DFT results

Within r2SCAN+rVV10, N2H4 adsorbed on a full inhibitor layer of acetic acid (bound by AcOH + OH* → C2H3O2* + H2O; 0.7 per nm²) on methylated amorphous SiO2 with 2.8 Si-CH3/nm² and 1.4 OH/nm² (model of SiOCH) (1.45 nm² of surface per supercell) (remark: one patch of a glass that a learned potential made; the slab may have a lower form) is found to have a change in the cell's dipole moment on adsorption (positive if its positive end points outward) of -0.22 e Å, a zero-point energy correction to the adsorption energy of 0.11 eV and a ΔS_ads^harm at 250 °C, 1 bar of -169 J/(mol K).